Fr2Fe2Cl7 (Cm); r2SCAN+U+rVV10; energy separation to the next conduction band of the same spin 0.17 eV; m*_DOS,h 21 m0; effective density of states in the valence band at 300 K 2.5e+21 cm^-3; E(VB) − E(VB−1) in the spin channel of the valence-band maximum 0.91 eV